Computed values

4H-CSi, V_Si-mediated S_Si diffusion, q = +1, unpaired electrons: 1; DFT (r2SCAN); migration energy for two-dimensional diffusion in the (0 0 1) plane: 5.70 eV; highest transition-state energy among solute hops: 1.62 eV; upper bound for the barrier height of long-range 3-D migration: 6.33 eV
half-Heusler PdSbY, H_i defect, Δμ at the growth limit of lowest defect ΔHf; r2SCAN with HSE06 band edges; defect formation energy of the +1 charge state for EF at the valence band edge: 1.77 eV; defect formation energy of the 0 charge state for EF at the valence band edge: 1.75 eV; defect formation energy of the -1 charge state for EF at the valence band edge: 1.76 eV
Fe3GaGe2 [P6/mmm, no. 191], (10-10) facet, outermost layer a half-occupied layer of FeGa, subsurface Ge; DFT (r2SCAN); Fe surface-atom displacement along the outward normal, referenced to the slab center: -0.11 angstrom; Ga surface-atom displacement along the outward normal, referenced to the slab center: 0.08 angstrom
N4SiSnZn2 [Pmn21, no. 31], C_N defect, at (0.22, 0.82, 0.89) on the 4b Wyckoff position; r2SCAN with HSE06 band edges; emission linewidth at 300 K for electron capture by the 0 charge state: 0.45 eV
MgSe1−xSx (x = 0.622) [F-43m, no. 216], disordered solid solution; hybrid DFT (HSE06); calculated E_gap with SO coupling: 3.95 eV; calculated Eg bowing factor: 0.86 eV; bowing parameter with spin-orbit coupling: 0.95 eV
monoclinic O2Zr [P21/c, no. 14], Nb_Zr–N_O; hybrid DFT (HSE06) (remark: N_O–Nb_Zr(+6) may not be converged; shallow levels aren't counted); highest thermodynamically stable charge state: 6 e
hexagonal Ga2S3, N_S defect, 6a (0.0, 0.35, 0.87); r2SCAN with HSE06 band edges (remark: further charges may be stable); E_ZPL (electron capture, initial charge 0): 2.30 eV; lattice reorganization energy λ (e⁻ capture, initial q = 0): 0.58 eV; ⟨ħω⟩ (e⁻ capture, initial q = 0): 32 meV; lower-bound Huang-Rhys factor for capture of an electron by the defect with charge 0: 18.1; classical barrier for electron capture by multiphonon emission at a center of charge 0: 1.29 eV; peak photon energy emitted if electron capture by the 0 charge state is radiative: 1.72 eV
rutile O2Sn, Mg_Sn defect; PBE0 (remark: the host may rearrange around Mg_Sn(+1)); E(0/+1) - E_VBM: 0.80 eV
2H-MoS2, Se_S–F_S; hybrid DFT (HSE06) (remark: F_S–Se_S(-1) has its parts in two layers; shallow levels aren't counted); minimum stable charge: -1 e
CaO5Sr4 [I4/m, no. 87], (110) facet, outermost layer SrO, subsurface CaO, from the bulk band edges; DFT (r2SCAN); electron affinity χ: 0.05 eV
bixbyite O3Y2, Si_Y–Si_Y; hybrid DFT (HSE06) (remark: the host may rearrange around Si_Y–Si_Y(+4)); defect magnetic moment μ in the q = +4 state: 2 μB
Sr2Cr0.25Al0.75TaO6 [Fm-3m, no. 225], disordered solid solution; r2SCAN+U; enthalpy of mixing: 0.9 meV per atom; regular-solution interaction parameter: 0.046 eV per shared site; density: 6.76 g/cm^3; V/V_Vegard − 1: 0.0 %
clinopyroxene CaGe2O6Zn, Ge_Zn defect, Δμ at the growth limit of lowest defect ΔHf; r2SCAN with HSE06 band edges; defect formation enthalpy with the Fermi energy at midgap: -0.75 eV
AsTe [Fm-3m], (111) surface, ending in half a plane of As over Te; r2SCAN+rVV10; electron work function: 4.61 eV
pyrite-type MnSe2, (100) facet, outermost layer Se, subsurface Mn, from the bulk band edges; DFT (r2SCAN); ionization energy: 4.88 eV
SrAl2O4 [P63], Pm on Sr's site, site 2b at 1/3 2/3 0.48; r2SCAN with HSE06 band edges (remark: further charges may be stable); emission FWHM at 300 K for hole capture in charge state 0: 0.69 eV
antiperovskite Mg3NSb, (110) facet, outermost layer a half-occupied layer of Mg, subsurface MgSbN; DFT (r2SCAN); direction-averaged surface stress (tensile positive): -0.4 N/m
BaLaMn2O6 [P4/mmm], O migration by the vacancy mechanism, path: the easiest that leads in all three directions; r2SCAN+U on a learned potential's paths; migration barrier Em for 3D percolation: 2.00 eV
Hf7TiO16 [P-1], (111) surface, ending in 4 O over 4 O and 4 O, from the bulk band edges; DFT (r2SCAN); electron affinity χ: 3.90 eV
Cu2HgIn2S5 [Cm], In on Hg's site; r2SCAN with HSE06 band edges; E(0/+1) - E_VBM: 0.74 eV; E_CBM - E(0/+1): 0.01 eV
periclase (MgO), B_Mg–B_Mg; hybrid DFT (HSE06) (remark: shallow levels aren't counted); highest thermodynamically stable charge state: 2 e; minimum stable charge: -1 e
In4SbAs3 [P-43m], dilute Cu solute; r2SCAN+rVV10 (remark: it replaces In); solution enthalpy at the solid solubility limit: 1.35 eV; volume change of the host lattice: -21.5 Å³ per solute atom
B8Bi2O15 [P-1, no. 2], (101) facet, outermost layer B, subsurface a half-occupied layer of O, a half-occupied layer of B, a half-occupied layer of O, O and O, from the bulk band edges; hybrid DFT (HSE06); electron affinity χ: 1.52 eV
CuNdS2 [P21/c, no. 14], H_i defect; r2SCAN with HSE06 band edges; emission FWHM at 300 K for hole capture in charge state -1: 0.30 eV